First-principles data

Ti5SnSb2 (I4/mcm), (101) surface by r²SCAN => E_surf 1.18 J/m2
FeIr4 (I4/m), (120) surface by r²SCAN => E_surf 2.90 J/m2
rhombohedral Sc3Fe7B2 (No. 166), (0001) surface by r²SCAN => E_surf 2.36 J/m2
cubic MgPt7 (No. 225), (211) surface by r²SCAN => E_surf 1.92 J/m2